Calculated properties

surface reaction HCOOH(ads) → HCO(ads) + OH(ads) on CO-covered Mo(321) (9.0 CO per nm²), 1.11 nm² cell by harmonic transition-state theory on rev-vdW-DF2 (remark: this method missed its lab check on clean surfaces' barriers; the layer rearranges into a higher form than its reference, and a lower one may exist; the layer has a lower arrangement that the search missed; the barrier may be too high, as the path starts above the reactants' lowest state; the search may have missed a lower arrangement of the layer) → lg(k_rev/s⁻¹) at 300 °C, site-normalised, unit coverages -1.6
reaction SiH3CH3* → CH3* + SiH3* on Si-terminated NbSi2(10-12) precovered with 7.8 CH3 per nm², 1.53 nm² cell by harmonic transition-state theory on rev-vdW-DF2 (remark: this method missed its lab check on clean surfaces' barriers; the surface itself rearranges; the layer rearranges into a higher form than its reference, and a lower one may exist; the barrier may be far too high, as the path may not begin at the reactant's lowest pose; may include a further rebuilding of the surface; only an estimate, as no saddle converged) → lg(k_rev/s⁻¹) at 300 °C, site-normalised, unit coverages 4.1
the reaction Al(CH3CH(CH2)CH3)2(acac)* → Al(CH3CH(CH2)CH3)(acac)* + CH3CH(CH2)CH3* on Al/Cu-terminated θ-CuAl2(101), acac: acetylacetonate by harmonic transition-state theory on RPBE//rev-vdW-DF2 → lg(k_rev/s⁻¹) at 300 °C, site-normalised, unit coverages -0.3, log10 of the reactive sticking probability at 300 °C -21.0
dissociation of adsorbed Si3H8 into SiH3SiH2SiH2* and H* on Si-terminated Mo3Si(110) bearing 3.7 PF3 per nm², 1.35 nm² cell by harmonic transition-state theory on RPBE//rev-vdW-DF2 (remark: the layer rearranges into a higher form than its reference, and a lower one may exist) → lg(k_rev/s⁻¹) at 300 °C, site-normalised, unit coverages 9.0, base-10 logarithm of the reaction probability per incident gas molecule at 300 °C, if not blocked by the layer -12.5
the reaction Ru(CH3)Cp(CO)* → Ru(CH3)(Cp)* + CO* on Ru(0001) by harmonic transition-state theory on r2SCAN+rVV10//rev-vdW-DF2 (remark: the same calculation in rev-vdW-DF2 missed its lab check on barriers; an adsorbate's ring lies on the surface, and has nearly left its metal) → lg(k_rev/s⁻¹) at 300 °C, site-normalised, unit coverages 6.2
elementary step Si3H8* → SiH3SiHSiH3* + H* on δ-phase Ni2Si(100) in the b < a < c axis setting (Ni termination) with Cl pre-adsorbed at 5.7 per nm², 1.05 nm² cell by harmonic transition-state theory on rev-vdW-DF2 (remark: this method missed its lab check on clean surfaces' barriers) → lg(k_rev/s⁻¹) at 300 °C, site-normalised, unit coverages 7.1, base-10 logarithm of the reaction probability per incident gas molecule at 300 °C, if not blocked by the layer 0.0
Si2H6* + Cl* → SiH3SiH2* + HCl* step on Ni/Si-terminated NiSi(010) in the b < a < c axis setting by harmonic transition-state theory on rev-vdW-DF2 (remark: this method missed its lab check on barriers; the barrier may be far too high, as the path may not begin at the reactant's lowest pose) → lg(k_rev/s⁻¹) at 300 °C, site-normalised, unit coverages 9.6
the reaction SiHCl3* → SiHCl2* + Cl* on Ru/Si-terminated CsCl-type RuSi(110) precovered with 14.4 Si per nm², 0.97 nm² cell by harmonic transition-state theory on RPBE//rev-vdW-DF2 (remark: the surface itself rearranges) → lg(k_rev/s⁻¹) at 300 °C, site-normalised, unit coverages -0.2, log10 of the reactive sticking probability at 300 °C -14.5